DFT results

Calculations on In₄BN₄Sb in No. 160 with TASK yield a density of states within about 0.2 eV of the Fermi energy of 0.106 states/eV per atom.

With PET-MAD-S 1.6 (machine-learned potential), we obtain for Na₄In₄Po₃Te in No. 8 an isotropic shear modulus μ (Hill approximation) of 10.28 GPa, a Hill-averaged Young's modulus of 26.84 GPa, an isotropic Poisson ratio (VRH) of 0.306, a polycrystalline longitudinal sound velocity of 2.597 km s⁻¹, a transverse wave speed cT in a polycrystalline solid of 1.373 km s⁻¹ and a Debye temperature from elastic constants of 142.3 K.